vdW-DF2 predicts that CH4 adsorbed on a bare IrO2(110) slab (coverage 0.83 × 10¹⁴ cm⁻², molecular state) (remark: the thin slab distorts) has a d_min(H_ads-Ir_surf) of 2.00 Å.